DFT results

With r2SCAN+rVV10, we obtain for the reaction Si-H* + SnCl4 → Si-Cl* + SnHCl3 on Si(100)-(2×1), with one H on each dimer atom (1.18 nm² cell) a dTS(Si–Cl) of the bond formed in the reaction of 2.62 angstrom, a dTS(Sn–H) of the bond formed in the reaction of 1.87 angstrom, a dTS(Si–H) of the bond cleaved in the reaction of 1.69 angstrom, a dTS(Sn–Cl) of the bond cleaved in the reaction of 2.57 angstrom, a TS imaginary frequency (lower bound) of 125 cm^-1 and a zero-point vibrational energy (ZPVE) correction to the transition-state energy vs separated reactants of -0.02 eV.